Formula  Case  Theory  Remark  Change from r2SCAN in the barrier to migrate 10 Å from its lowest site [eV]
interstitial Ag in amorphous SiOCN containing 11% H  charge +1, mean over cells  RPA on r2SCAN's orbitals  not checked against measurements; the glass is a bond-switching model; from 1 of 3 cells  0.08
Al atom dissolved interstitially in amorphous HfAl2O5  charge +3, mean over cells  RPA on r2SCAN's orbitals  not checked against measurements; a learned potential made the glass; a saddle is unconfirmed; may be too low, as a lower state was found; a lower path may be missing; the glass settles at the lowest site, which raises the barrier; from 1 of 2 cells  -0.05